Compound	Symmetry	System	Theory	Remark	Result
IrPtAl2	P4/mmm	-	PBEsol	-	lowest zone-center optical phonon frequency (negative if imaginary) 93.33 1/cm
In3Al2P4Sb	Cm	-	PBEsol	-	lowest zone-center optical phonon frequency (negative if imaginary) 55.46 1/cm
cubic SrTiO3	Pm-3m, No. 221	shear strain of +2.25% between the [110] and [001] directions	PBEsol	doubtful	lowest zone-center optical phonon frequency (negative if imaginary) -89.31 1/cm
La2PdAuSi4	Amm2, No. 38	-	MACE-MPA-0 (machine-learned potential)	-	lowest zone-center optical phonon frequency (negative if imaginary) 27.81 1/cm
GeC	P63/mmc, No. 194	pressure: 1 GPa	MACE-MPA-0+D3(BJ) (machine-learned potential)	-	lowest zone-center optical phonon frequency (negative if imaginary) -82.22 1/cm
AuBiF4	Cmmm, No. 65	-	PET-MAD-S 1.6+D3(BJ) (machine-learned potential)	-	lowest zone-center optical phonon frequency (negative if imaginary) -189.4 1/cm
ZnSn3O4	P4mm, No. 99	-	rVV10	-	lowest zone-center optical phonon frequency (negative if imaginary) 29.29 1/cm
ordered Hg0.5Zn0.5S	R3m, No. 160	biaxially strained by +2% in the (0001) plane	Stillinger-Weber (force field)	-	lowest zone-center optical phonon frequency (negative if imaginary) 77.74 1/cm
hcp Hf	P63/mmc, No. 194	biaxially strained by +1.5% in the (10-10) plane	PBEsol	-	lowest zone-center optical phonon frequency (negative if imaginary) 76.16 1/cm
ordered Ge0.375Si0.625	Cmm2, No. 35	uniaxial strain ε = -1.6% along [010]	r²SCAN	-	lowest zone-center optical phonon frequency (negative if imaginary) 97.77 1/cm
Ga3Al3P5As	P3m1, No. 156	-	MACE-MPA-0 (machine-learned potential)	-	lowest zone-center optical phonon frequency (negative if imaginary) 47.98 1/cm
Cs2SnF6	Fm-3m, No. 225	pressure: 5 GPa	PBEsol	-	lowest zone-center optical phonon frequency (negative if imaginary) 82.73 1/cm; one-third of the trace of the high-frequency dielectric tensor 2.405; polarization-averaged long-wavelength refractive index 1.551; ne − no 0.000
TiMoS3Se	P3m1, No. 156	-	LDA	-	lowest zone-center optical phonon frequency (negative if imaginary) 28.20 1/cm
AgAuPdSn	Pm, No. 6	-	PET-OMat-S (machine-learned potential)	-	lowest zone-center optical phonon frequency (negative if imaginary) 39.43 1/cm
ordered Hf0.5Ti0.5Si1.5Ge0.5	Cm, No. 8	-	PET-OMat-S (machine-learned potential)	-	lowest zone-center optical phonon frequency (negative if imaginary) 100.7 1/cm
Sr2NbAgO6	Fm-3m, No. 225	-	MACE-MPA-0 (machine-learned potential)	-	lowest zone-center optical phonon frequency (negative if imaginary) -188.5 1/cm
In2AlSbAs2	P3m1, No. 156	biaxially strained by -1.6% in the (0001) plane	PET-OMat-S+D3(BJ) (machine-learned potential)	-	lowest zone-center optical phonon frequency (negative if imaginary) 16.05 1/cm
AlCl3	-	two-dimensional structure, +3% equibiaxial in-plane strain	PW91	-	lowest zone-center optical phonon frequency (negative if imaginary) 98.33 1/cm
Fe6Co	C2/m, No. 12	-	PET-OMat-S (machine-learned potential)	-	lowest zone-center optical phonon frequency (negative if imaginary) 122.3 1/cm
ordered W0.5Mo0.5Se2	P-6m2, No. 187	biaxially strained by +1.6% in the (0001) plane	PBE+D3(BJ)	-	lowest zone-center optical phonon frequency (negative if imaginary) 27.30 1/cm
La2RuScO6	I4/m, No. 87	-	MACE-MPA-0 (machine-learned potential)	-	lowest zone-center optical phonon frequency (negative if imaginary) -125.0 1/cm
InGaAlSb3	P3m1, No. 156	+1.5% biaxial strain in (0001), no Poisson relaxation	PET-OMat-S (machine-learned potential)	-	lowest zone-center optical phonon frequency (negative if imaginary) 33.04 1/cm
TaCrN2	P-6, No. 174	-	MACE-MPA-0 (machine-learned potential)	-	lowest zone-center optical phonon frequency (negative if imaginary) 70.55 1/cm
cinnabar-type HgSe	P3121, No. 152	+4.5% biaxial strain in (10-10), no Poisson relaxation	PBEsol	-	lowest zone-center optical phonon frequency (negative if imaginary) 19.05 1/cm